Simulation summary

1. gas-phase conversion of SiHCl3 to SiCl3OOH via protonolysis by H2O2 with release of H2: CCSD(T)//ωB97X-D3(BJ) heat of reaction ΔH at 298 K -81.9 kJ mol⁻¹
2. gas-phase reaction between AlF3 and SiH3 yielding AlF2 and SiH3F by abstraction: ωB97M-V//ωB97X-D3(BJ) heat of reaction ΔH at 298 K 17.2 kJ mol⁻¹, Gibbs free energy of the products relative to the reactants at 100 °C and 1 bar 13.8 kJ mol⁻¹, Gibbs free energy of the products relative to the reactants at 200 °C and 1 bar 13.1 kJ mol⁻¹, Gibbs free energy of the products relative to the reactants at 300 °C and 1 bar 12.6 kJ mol⁻¹, Gibbs free energy of the products relative to the reactants at 400 °C and 1 bar 12.1 kJ mol⁻¹
3. amorphous Si3N4 surface with 4.3 NH2 nm⁻² and 4.3 NH nm⁻², trimethylamine adsorbed, at a gas pressure of 10 Pa, in a 1.16 nm² simulation cell: transition-state theory on r²SCAN+rVV10 (remark: not checked against measurements; one patch of a glass that a learned potential made; the slab has a lower form) log10(equilibrium coverage) of the molecularly adsorbed species at 250 °C, as a fraction of sites and with reactions neglected -6.9
4. Cl-covered Co(0001) (1.2 Cl atoms per nm² on the terrace), etch step *CoCl + *Cl → CoCl2(g) (the Co is an adatom, and takes Cl from the terrace), A = 0.84 nm² per surface cell: RPBE//r²SCAN+rVV10 (remark: not checked against measurements) reaction energy with the products still adsorbed 0.23 eV